[r2SCAN ΔSCF on r2SCAN+rVV10 geometries] hydroxylated monoclinic HfO2 (001) facet with 7.6 μ-OH groups per nm², Hf atom (bonded to 4 N, and to 2 O of the surface) of intact adsorbed Hf(NMe2)4, θ = 0.95 nm⁻² (remark: its lab check passed, but had no case like this; its calibration, in a metal, may not carry over; at best metastable, as a reacted form is lower; less sure for a transition metal in a compound): Hf 4f7/2 core ionization energy (relative to the vacuum level of the surface with no adsorbate, calibrated using one experimental peak) = 20.84 eV